First-principles data

Compound, Space group, Theory, Remark, "Energy of mixing ΔE_mix (reference states: ZrMo2O8 and HfMo2O8, both in space group C2/m) [meV atom⁻¹]"
HfZrMo4O16, C2/m, HSE06+D3(BJ), doubtful: it includes the strain energy of another functional's geometry, 0.250